Computed values

| Compound | System | Method | Minimum Cu-W internuclear distance [Å] | q_Bader(Cu solute) [e] | Extra boundary-normal displacement of the grains compared with the clean boundary (positive = expansion) [Å] |
|---|---|---|---|---|---|
| Cu at the Σ = 5 (310)[001] symmetric tilt grain boundary in bcc W | solute in place of W, solute density per area 3.15 nm⁻² | DFT-r2SCAN | 2.53 | -0.42 | -0.13 |